r2SCAN+rVV10, for the best-conducting or the mean polarisation run on Zr5InBi3 (space group No. 193) (remark: above a zero of ε1 at 0.43 eV that is too damped to count) finished: energy of the lowest plasmon for the best-conducting or the mean polarisation = 16.46 eV
r2SCAN+rVV10 run on K2Cu3US5 (space group No. 63) finished: energy of formation = -1.15 eV/atom
G0W0 with spin-orbit coupling run on ordered GaTe0.25Se0.75 (space group No. 186) finished: calculated band gap = 1.52 eV
r2SCAN, Reuss's bound at 300 K run on Sc2InAl2 (space group No. 127) finished: Reuss bulk modulus at 300 K by r2SCAN = 71.3 GPa